{"compound": "calcium zinc aluminum silicide CaZn₂AlSi", "space_group": "I-4m2, No. 119", "system": "(100)-oriented surface, d_slab = 10.0 Å", "method": "GGA-PBEsol", "specific surface energy [J m⁻²]": 1.03}
{"compound": "GaSiTe₄", "space_group": "I-4, No. 82", "method": "r²SCAN", "N(E) within ~0.4 eV of EF [states/eV per atom]": 0.614}
{"compound": "KH₂N", "space_group": "P2₁2₁2, No. 18", "system": "(010)-oriented surface, d_slab = 10.5 Å", "method": "GGA-PBEsol", "separation of the film's two opposite outermost atomic planes [Å]": 9.928, "min. internuclear distance [Å]": 1.033}
{"compound": "scandium copper sulfide Sc₅CuS₈", "space_group": "F-43m, No. 216", "system": "neutral interstitial He atom (Heᵢ), supercell size: 28 atoms", "method": "HSE", "theoretical largest gap near EF [eV]": 2.061, "theoretical E_gap (HOMO-LUMO) [eV]": 2.061}
{"compound": "TiGa13Al2As16", "space_group": "R3", "method": "GGA-PBEsol", "largest local spin magnetic moment μ_spin [μB]": 0.580}
{"compound": "cesium platinum chloride Cs₂PtCl₄", "space_group": "P4/mmm, No. 123", "system": "neutral Cs vacancy (VCs), 28-atom host supercell, chemical potentials taken from the elemental phases", "method": "HSE", "remark": "doubtful: it includes the strain energy of another functional's geometry", "formation enthalpy [eV]": 5.12}
{"compound": "zirconium titanium tin oxide Zr₂TiSnO₈", "space_group": "C222, No. 21", "method": "v2-sregTM", "remark": "doubtful", "hole eff. mass (directional harmonic avg.) [m_0]": 6.161}
{"compound": "ScRuPtSn intermetallic", "space_group": "I-4m2, No. 119", "system": "neutral Sc-on-Sn antisite (ScSn), supercell size: 32 atoms", "method": "r²SCAN", "N(E) within ~0.4 eV of EF [states/eV per atom]": 0.287}
{"compound": "NbCoTe2", "space_group": "P3m1", "method": "LAK", "hole eff. mass (directional harmonic avg.) [m_0]": 1.996}
{"compound": "palladium zinc fluoride PdZnF₆", "space_group": "R-3, No. 148", "system": "(11-20)-oriented surface, d_slab = 12.5 Å", "method": "DFT-LDA", "valence band maximum below the vacuum level [eV]": 8.69}
{"compound": "calcium iridium oxide Ca₄IrO₆", "space_group": "R-3c, No. 167", "system": "Sn atom occupying an Ir lattice site (SnIr), sublattice concentration 1/4", "method": "HSE", "remark": "doubtful: it includes the strain energy of another functional's geometry", "substitution energy E_sub [eV]": -2.29}
{"compound": "MnPtSe₃S", "space_group": "Pm, No. 6", "method": "HSE", "theoretical band gap [eV]": 0.00}